{"formula": "Al1 Mo1 Ni2", "sg": "P63/mmc", "xc": "GGA-PBEsol", "volume [Å3/atom]": 13}
{"formula": "Be2 Hg2 S1 Te3", "sg": "Pmm2", "xc": "GGA-PBEsol", "volume [Å3/atom]": 25}
{"formula": "I4 In2 Sn1", "sg": "C2/m", "case": "under an applied pressure of 2 GPa", "xc": "HSE06 hybrid DFT", "volume [Å3/atom]": 36}
{"formula": "Cu1 In3 P2 Se2", "sg": "P-4m2", "xc": "DFT-LDA", "volume [Å3/atom]": 24}
{"formula": "Cu2 Hf1 S4 Zn1", "sg": "I-42m", "xc": "r2SCAN meta-GGA", "volume [Å3/atom]": 20}
{"formula": "Ca5 Se4 Te1", "sg": "I4/m", "xc": "B1WC", "volume [Å3/atom]": 27}
{"formula": "Ta1 W1", "sg": "Cmmm", "xc": "SCAN", "volume [Å3/atom]": 16}
{"formula": "TaNbTiSnS8", "sg": "P-1", "xc": "HSE06+D3(BJ)", "volume [Å3/atom]": 19}
{"formula": "Br6 In1 K2 Tl3", "sg": "C2", "xc": "HSE06 hybrid DFT", "volume [Å3/atom]": 38}
{"formula": "Ca3 S2 Te1", "sg": "P-3m1", "case": "under biaxial strain of -2.25% in the (0001) plane", "xc": "r2SCAN+D4", "volume [Å3/atom]": 25}
{"formula": "TaNi2Ag", "sg": "P4/mmm", "xc": "GGA-PBEsol", "volume [Å3/atom]": 14}
{"formula": "S1 Sc2", "sg": "P4/nmm", "xc": "GGA-PBEsol", "volume [Å3/atom]": 20}